Simulation summary

r2SCAN run on orthorhombic V₄NiGa(010) surface [Cmmm], 6.2 Å thick finished: surface energy = 3.53 J/m²
LDA run on trigonal CoAu₃Al₆(112̄0) surface [P3m1], 6.3 Å thick (remark: doubtful: it includes the strain energy of another functional's geometry) finished: surface energy = 1.35 J/m²